{"compound": "FeZn", "space_group": "P4/nmm", "method": "r2SCAN", "calculated density [g/cm^3]": 7.86, "decomposition energy (negative if stable) [meV per atom]": 48, "crystal binding energy relative to isolated atoms [eV/atom]": 3.03, "density of states at the Fermi level [per eV per atom]": 0.45}
{"compound": "Ca6SnO8", "space_group": "Fm-3m", "system": "(210) surface", "method": "r2SCAN", "E_surf [J/m^2]": 1.29}